amorphous In-Zn mixed oxide with a molar In-to-Zn ratio of 1:1, In atom (bonded to 5 O at 2.05 to 2.36 Å), quenched structure 4, no defects by r2SCAN with semicore states (remark: such values missed their lab check, which had only other elements; a learned potential made the glass) → C_Q(¹¹⁵In) 292 MHz
near-interface Si DB (three O back bonds) in nitrided SiO2 on Si(001), 5.8 Å into the amorphous SiO2 from interface 1, total charge 0, reaction: Si• + H2 → Si-H + H by HISS + transition-state theory with a kT/h prefactor (remark: one path at one site in one model; the same calculation in HSE06 missed its lab check) → log10 of the zero-point-energy-corrected forward reaction frequency in Hz (s⁻¹) at 125 °C 9.8, log10 of the zero-point-energy-corrected forward reaction frequency in Hz (s⁻¹) at 400 °C 11.3, base-10 logarithm of the reverse rate constant (s⁻¹) including zero-point energy at 125 °C 10.0, base-10 logarithm of the reverse rate constant (s⁻¹) including zero-point energy at 400 °C 11.4
slab model of the antipolar orthorhombic Pbca HfO2 (100) surface (free-standing, 4 cation layers), Miller indices referred to a 10.0 × 5.2 × 5.0 Å cell, clean surface by r2SCAN+rVV10 (remark: not checked against measurements) → ΔE_bulk of the parent phase relative to the m-phase (P21/c) 24.0 meV per cation
GaAs(110) surface terminated by one OH per top-layer Ga and one H per top-layer As, reaction O-H* + HfCl4 → O-HfCl3* + HCl (first ligand exchange), 1.35 nm² slab cell by transition-state theory on HSE06-D3(BJ)//r2SCAN+rVV10 (remark: r2SCAN+rVV10 missed its lab check on barriers; the products lie above the transition state) → log₁₀ of the first-order rate constant for reaction from the adsorbed state, in s⁻¹, at 100 °C 6.4, log₁₀ of the first-order rate constant for reaction from the adsorbed state, in s⁻¹, at 200 °C 7.8, log₁₀ of the first-order rate constant for reaction from the adsorbed state, in s⁻¹, at 300 °C 8.7, log₁₀ of the first-order rate constant for reaction from the adsorbed state, in s⁻¹, at 400 °C 9.3
AlCl adsorbed on Rh(111) by rev-vdW-DF2 → ΔZPVE on adsorption 0.04 eV, q_Bader(ads) 1.13 e, adsorbate-induced work function change, one adsorbate per 1.01 nm² 0.31 eV, ω_max of the adsorbate (harmonic) 569 1/cm
intermediate in the aqueous cleavage of the Zn-O bond of Zn(OH)(H2O)2-OZn(OH)(H2O)2 (a cluster model of an oxide of In, Ga, Zn or Sn, such as IGZO or ITO) by H3PO4, 3 further explicit waters, etchant at 1 mol/L, a path on which the metal first binds the new group; at this point: with the bond whole and a new group other than water on the metal by ωB97M-V/SMD//B3LYP-D4 → Zn-O Wiberg bond order (bond to the leaving group) 0.18, central Zn atomic charge (IAO) 1.56 e, IAO charge on the leaving O -1.17 e
gaseous MoCl4(OiPr)⁺, singlet, cation of: tetrachloro(isopropoxo)molybdenum by ωB97X-D3(BJ) (remark: the ion is at best metastable) → widest angle at molybdenum between Mo–Cl and Mo–O bonds 169 °
Al2Cu in I4/mcm, No. 140, freestanding NW (wire axis ∥ [110], D = 0.49 nm), Al7Cu4 per period, 11 atoms in total by PBEsol on rescaled r2SCAN geometries (remark: partly reconstructed from the ideal cut) → DOS at EF 0.411 states/(eV atom)
Ta at the (10-12)[1-210] symmetric tilt grain boundary in hcp Ru, 1.46 solute atoms per nm² by RPBE (remark: the same calculation in r2SCAN missed its lab check) → segregation energy at the most stable site, relative to the most stable site in bulk Ru (negative = bound) -0.48 eV
wurtzite-structure GaN with 16.7% of its cation sites occupied by In, (0001) film, εxx = εyy = 0%, single SQS cell (Ga40In8N48), single ferroelectric domain by r2SCAN+rVV10 (remark: not checked against measurements) → piezoelectric stress coefficient e33 0.89 C/m2, piezoelectric stress coefficient e31 -0.48 C/m2, piezoelectric stress coefficient e15 -0.34 C/m2, thin-film piezoelectric stress constant e31,f (clamped) -0.73 C/m2
one Mo atom on suspended single-layer h-BN with a 21.8° tilt GB made of 5-7 rings, N-N bonded by rev-vdW-DF2 on r2SCAN+rVV10 geometries (remark: not checked against measurements; a trap on the path costs more to leave; from below, a trap on the path costs more to leave; the highest hop lies on one face, not in the crossing) → Ea for penetration of the sheet from above, from the landing site 0.68 eV, through-sheet diffusion barrier from below, starting at the landing site 0.67 eV
polar orthorhombic (Pca21) ZrO2 with Y on 6.25% of the cation sites and compensating vacancies on 1.56% of the O sites, (001) film at -1% biaxial strain, one quasi-random Zr30Y2O63 cell, lowest unconstrained path found for polarization reversal in 32 formula units by HSE06 on r2SCAN+rVV10 geometries (remark: not checked against measurements) → ferroelectric switching barrier 26.5 meV per formula unit